ordered In0.8Al0.2Sb0.4P0.6 [Cm, no. 8] was studied in BEEF-vdW, where its energy of mixing from In4AlSb5 and In4AlP5 in the Imm2 structure equals 37.12 meV/atom.